First-principles data

Crystal & System & Theory & Remark & Result \\
\hline
amorphous SiO2 with 4.1 OH per nm² & C atom (in C4H8O; bonded to 2 H and 2 C; C-C 1.52 Å) of reacted butanal (inserted into a surface Si-O bond), coverage 0.69 per nm² & r²SCAN+rVV10 & one small patch, and a learned potential made the glass; the surface is metastable, as it has a lower form; other products may be lower & internuclear distance of the carbon-hydrogen bond 1.09 Å; height z (z = 0 at the top heavy atom of the adsorbate-free surface) 0.7 Å \\
Si(100)-(2×1) slab with one OH at the same end of every dimer in a row and one H at the opposite end & C atom (in C11H24N3Zr; bonded to 3 H and N; C-N 1.47 Å; one of 4 alike) of reacted ZrCp(NMe2)3 (turned into C11H24N3Zr (with H from the slab, on O)), at a coverage of 0.85/nm² & r²SCAN+rVV10 & other products may be lower & internuclear distance of the carbon-hydrogen bond 1.09 Å; height z (z = 0 at the top heavy atom of the adsorbate-free surface) 1.5 Å \\
Mo(110) (clean surface) & C atom (in C3H7Si; bonded to 3 H and C) of reacted Si(nPr)Cl3 (split into C3H7Si (on Mo) and 3 × Cl (on Mo)), at a coverage of 0.89/nm² & r²SCAN+rVV10 & other products may be lower & internuclear distance of the carbon-hydrogen bond 1.09 Å; C-C bond distance 1.52 Å; height z (z = 0 at the top heavy atom of the adsorbate-free surface) 5.7 Å \\
Ru(0001) (clean surface) & C atom (bonded to 3 H, and to 3 Ru of the surface) of intact adsorbed CH3, at a coverage of 0.99/nm² & r²SCAN+rVV10 & - & internuclear distance of the carbon-hydrogen bond 1.12 Å; shortest C(adsorbate)–Ru(surface) bond length 2.28 Å; max. C-Ru bond length (adsorbate-substrate) 2.29 Å; height z (z = 0 at the top heavy atom of the adsorbate-free surface) 1.7 Å \\
amorphous HfO2 bearing 6.7 OH groups per square nanometer & C atom (bonded to 3 H and C) of intact adsorbed BuNH2, at a coverage of 0.84/nm² & r²SCAN+rVV10 & one small patch, and a learned potential made the glass & internuclear distance of the carbon-hydrogen bond 1.09 Å; C-C bond distance 1.52 Å; height z (z = 0 at the top heavy atom of the adsorbate-free surface) 0.9 Å \\
amorphous Al2O3 bearing 7.2 OH groups per square nanometer & C atom (in C2H2; bonded to H and C, and to O of the surface) of reacted C2H2 (turned into C2H3O (with OH from the slab, on Al)), at a coverage of 0.90/nm² & r²SCAN+rVV10 & one small patch, and a learned potential made the glass; the surface is metastable, as it has a lower form; other products may be lower & internuclear distance of the carbon-hydrogen bond 1.09 Å; C-C bond distance 1.33 Å; distance from adsorbate C to the bonded surface O atom 1.38 Å; height z (z = 0 at the top heavy atom of the adsorbate-free surface) 0.0 Å \\
NH2- and NH-covered beta-phase Si3N4(0001) (6.0 and 6.0 per nm², respectively) & C atom (in C9H24HfN3; bonded to 2 H, N and C; one of 3 alike) of the adsorbed product of the step N-H* + Hf(NEtMe)4 → N-Hf(NEtMe)3* + HNEtMe, at a coverage of 0.67/nm² & r²SCAN+rVV10 & the product may have lower forms & internuclear distance of the carbon-hydrogen bond 1.10 Å; internuclear distance of the carbon-nitrogen bond 1.45 Å; C-C bond distance 1.52 Å; height z (z = 0 at the top heavy atom of the adsorbate-free surface) 2.9 Å \\
W(110) (clean surface) & C atom (in C2H5S; bonded to 2 H, C and S) of the adsorbed product of the step EtSH → SEt* + H* (EtSH dissociates at a bond to H), at a coverage of 0.88/nm² & r²SCAN+rVV10 & the product may have lower forms & internuclear distance of the carbon-hydrogen bond 1.09 Å; C-C bond distance 1.51 Å; internuclear distance of the carbon-sulfur bond 1.85 Å; height z (z = 0 at the top heavy atom of the adsorbate-free surface) 3.6 Å \\